First-principles data

DFT-HSE06 run on beta-Ga2O3 [C2/m], Hf on Ga's site next to Zn on Ga's site, charge +1, spin 1/2, on the Ga site with 4 O at a mean 1.84 Å and the Ga site with 6 O at a mean 2.00 Å, about C1 symmetry, nucleus: Ga with 4 O at 1.81 to 1.90 Å, 1.9 Å from the atom with the most spin (remark: the isotropic part lacks core polarization) finished: Fermi contact term for ⁶⁹Ga = -63.3 MHz, b(⁶⁹Ga) (axial hf term, A∥ = a + 2b) = -0.92 MHz